{"compound": "ordered BaHf0.5Zr0.5N2", "space_group": "#82", "method": "RS-DDH", "calculated E_g [eV]": 3.3}
{"compound": "Sn5Si2C", "space_group": "#156", "system": "under 4 GPa", "method": "HSE06", "calculated E_g [eV]": 0.0}
{"compound": "Ti2GeSSe5", "space_group": "#156", "method": "HSE06", "calculated E_g [eV]": 0.0}
{"compound": "Mn2Sr2OS2F2", "space_group": "#139", "method": "HISS", "calculated E_g [eV]": 3.6}
{"compound": "V3Al", "space_group": "P4/mmm", "system": "-2.4% biaxial strain in the (100) plane", "method": "HSE06", "calculated E_g [eV]": 0.0, "experimental value": "unstrained V3Al (phase not stated): band gap = 0 eV (a metal, no gap)"}
{"compound": "GaIn2P2As", "space_group": "#119", "system": "biaxial ε_∥ = +1.5%, (001) plane", "method": "r2SCAN50", "calculated E_g [eV]": 3.3}
{"compound": "ordered Cd0.125Zn0.875S0.875Se0.125", "space_group": "#156", "method": "GW (G0W0@PBE)", "calculated E_g [eV]": 1.8}
{"compound": "CS14", "space_group": "R-3m", "system": "at 4.5 GPa", "method": "HSE06+D3", "calculated E_g [eV]": 3.3}